Simulation summary

individual Rh adatom at the Pt(111) B-step with triangular microfacets / transition-state theory on r²SCAN+rVV10 with PBEsol's prefactor (remark: this method missed its lab check on barriers; functionals disagree on its spin; the slab's magnetism may be an artefact) / rate per path of hopping along the step's foot (25 °C) 14000 s⁻¹ / rate per path of hopping along the step's foot (100 °C) 580000 s⁻¹ / rate per path of hopping along the step's foot (250 °C) 4.2e+07 s⁻¹ / rate per path of hopping along the step's foot (400 °C) 4.5e+08 s⁻¹
gaseous PdCpH, name: (cyclopentadienyl)hydridopalladium / ωB97M-V without VV10//ωB97X-D3(BJ) (remark: not checked against measurements) / mean static electronic polarizability 13.7 Å³
amorphous phase of In-Ga-Zn-O with 3:2:1 cation stoichiometry, O atom (bonded to 1 In, 1 Ga and 1 Zn at 1.85 to 2.03 Å), defect-free, quenched sample 6 / LAK on r²SCAN geometries (remark: such values missed their lab check; a learned potential made the glass) / quadrupole coupling C_Q of ¹⁷O 5.11 MHz
ZnO, complex of an Ag dopant on a Zn site and a H interstitial, charge +1, spin 1/2, about Cs symmetry, nucleus: O with 4 Zn at 1.99 to 2.00 Å, 2.99 Å from the atom with the most spin / hybrid DFT (HSE06) (remark: sensitive to the k-mesh) / isotropic ¹⁷O hyperfine coupling a -3.75 MHz / axial ¹⁷O hyperfine coupling b (A∥ = a + 2b) -1.72 MHz / quadrupole coupling eQVzz/h of ¹⁷O -0.64 MHz / field-gradient asymmetry η 0.88 / net spin on the atom (in its Voronoi cell) 0.009 electrons / net s spin on the atom (in its PAW sphere) 0.001 electrons
Al_2 cluster supported on bare rutile TiO2(110), lowest form found, unreacted with the surface / rev-vdW-DF2 (remark: the same calculation in r2SCAN+rVV10 missed its lab check; an atom lies within the surface; the lowest form lies wholly beneath the top layer; the intact adatom is only metastable; the program warned about an electronic state; depends on the slab's thickness) / binding energy per atom against isolated adatoms (positive if bound) -0.14 eV / energy to detach one atom as an isolated adatom -0.28 eV
the gas-phase ligand exchange RuCl4 + SiH2Cl2 → RuHCl3 + SiHCl3 / PBE0-D3(BJ)//ωB97X-D3(BJ) (remark: not checked against measurements; a ground state's spin is unsure) / activation enthalpy at 298 K (from separated reactants, singlet path) 50.0 kJ/mol
amorphous Nb2O5 network, reaction Nb-O + H2S → Nb-SH + H-O of one molecule with one Nb-O bond, at one 2.01 Å bond picked as typical, with the attacked Nb bonded to 5 O, and the leaving O to 2 Nb at an angle of 141° to the bond / PBE0-D3(BJ) on r²SCAN+rVV10 geometries (remark: the same calculation in r2SCAN+rVV10 missed its lab check on reaction energies; a learned potential made the glass; the search is unsure in glasses with a metal; the attacked bond doesn't fully break) / reaction energy (from the free gas and the empty glass, negative if favourable) 0.76 eV
reactant complex (RC) for the insertion reaction TaCl5 + SiHCl → Ta(SiHCl2)Cl4 in the gas phase, singlet / PW6B95-D3(BJ)//ωB97X-D3(BJ) (remark: not checked against measurements) / enthalpy at 298 K relative to the separated reactants -106.2 kJ/mol
a shorted capacitor of wurtzite Al0.86B0.14N (0001) between Pt(111) electrodes, 8 cation planes thick, ordered alloy with zigzag chains of the rarer cation, fcc Pt strained to fit the film, abrupt single-domain model, planes counted from the interface that the polarization points away from / r²SCAN+rVV10 (remark: not checked against measurements; an electrode reconstructed) / density of states at the Fermi level in cation plane 7 0.0031 per eV per cation / density of states at the Fermi level in cation plane 8 0.0078 per eV per cation
α-Al2O3, Rh interstitial, charge +1, spin 1, about S6 symmetry, nucleus: Al with 6 O at 1.83 to 2.06 Å, 2.84 Å from the atom with the most spin, mean of 6 alike / DD-PBE0 on HSE06 geometries (remark: the isotropic part lacks core polarization) / isotropic ²⁷Al hyperfine coupling a -1.64 MHz / axial ²⁷Al hyperfine coupling b (A∥ = a + 2b) 0.68 MHz
uncovered InP(110) surface, reaction TiCl4 → TiCl3* + Cl* (dissociative adsorption), 1.47 nm² cell / transition-state theory on r²SCAN+rVV10 (remark: this method missed its lab check on barriers) / log10 of the rate constant of crossing the barrier in s⁻¹ (from the adsorbed state, 100 °C) 10.2 / log10 of the rate constant of crossing the barrier in s⁻¹ (from the adsorbed state, 200 °C) 10.8 / log10 of the rate constant of crossing the barrier in s⁻¹ (from the adsorbed state, 300 °C) 11.1 / log10 of the rate constant of crossing the barrier in s⁻¹ (from the adsorbed state, 400 °C) 11.4
zircon-type HfSiO4, Ni dopant on a Hf site, charge -2, spin 1, about C2v symmetry / PBEsol on HSE06 geometries / net spin on all the Hf atoms 0.01 electrons / net spin on all the Ni atoms 1.66 electrons / net spin on all the O atoms 0.33 electrons / net spin on all the Si atoms 0.01 electrons
amorphous phase of In-Ga-Zn-O with 1:1:2 cation stoichiometry, O atom (bonded to 2 In, 1 Ga and 1 Zn; 2.94 Å from the defect) at an O vacancy holding two H (charge 0; as two H on metals; the missing O was bonded to 1 In, 1 Ga and 2 Zn; nearest metals In at 2.1 Å, Zn at 2.1 Å, Zn at 2.1 Å, Ga at 2.5 Å and Zn at 3.4 Å) / LAK on r²SCAN geometries (remark: such values missed their lab check; a learned potential made the glass) / quadrupole coupling C_Q of ¹⁷O 3.47 MHz
hydroxylated m-HfO2(-111) with terminal and bridging OH coverages of 2.3 and 2.3 nm⁻², surface Hf atom (bonded to 6 O; 2.1 Å below the adsorbate-free surface's top heavy atom) beside reacted Ta(NtBu)(NEt2)3 (turned into C16H40N4Ta (with H from the slab, on O)), coverage 0.57 per nm² / r²SCAN ΔSCF on r²SCAN+rVV10 geometries (remark: its lab check passed, but had no case like this; its calibration, in a metal, may not carry over; other products may be lower; less sure, as electrons probably drifted into a level that the hole pulls down; less sure for a transition metal in a compound) / core-level Hf 4f7/2 binding energy (from the vacuum level of the adsorbate-free surface, calibrated to one measured line) 21.44 eV
the reaction CHCCHC* → CCHCC* + H* on Al/Ru-terminated RuAl(110) / harmonic transition-state theory on RPBE//rev-vdW-DF2 / log10 of the forward rate constant in s⁻¹ (200 °C) 5.5 / log10 of the forward rate constant in s⁻¹ (300 °C) 6.8 / log10 of the forward rate constant in s⁻¹ (400 °C) 7.8 / log10 of the backward rate constant in s⁻¹ (300 °C, per site at unit coverages) 6.2
Si-terminated NbSi2(10-12) slab with Nb substituted at one Si site 4.1 Å below the surface / RPBE on rescaled rev-vdW-DF2 geometries (remark: the same calculation in rev-vdW-DF2 missed its lab check on pure metals) / substitution energy (Nb taken from solid Nb, Si returned to solid Si) 1.82 eV